DFT results

Crystal, Space group, Method, Mean distance from Ru to its 12 nearest neighbours [Å]
CoRu₂PtNi₃, "Imm2, orthorhombic", r2SCAN, 2.604